{"formula": "fcc Hg", "sg": "Fm-3m", "xc": "r2SCAN", "calculated density [g/cm^3]": 12.10, "E_coh per atom [eV/atom]": 0.45, "density of states at the Fermi energy [per eV per atom]": 0.315, "experiment": "Hg (solid, R-3m): density 14.26 g/cm³ (solid), cohesive energy 15.45 kcal/mol (heat of sublimation at 0 K)"}
{"formula": "LiAgAl2TiSi3O12", "sg": "P2_1, monoclinic", "xc": "r2SCAN", "calculated density [g/cm^3]": 3.67, "signed distance to the hull of all other phases (positive above) [meV atom⁻¹]": 38, "E_coh per atom [eV/atom]": 6.09}
{"formula": "Ge11MoTe8Se4", "sg": "P3m1, trigonal", "xc": "r2SCAN+rVV10", "calculated density [g/cm^3]": 6.15, "signed distance to the hull of all other phases (positive above) [meV atom⁻¹]": 152, "E_coh per atom [eV/atom]": 3.42, "density of states at the Fermi energy [per eV per atom]": 0.27}
{"formula": "Cs2Cu3Au3S4", "sg": "P-3m1, trigonal", "xc": "r2SCAN+rVV10", "calculated density [g/cm^3]": 6.02, "signed distance to the hull of all other phases (positive above) [meV atom⁻¹]": 28}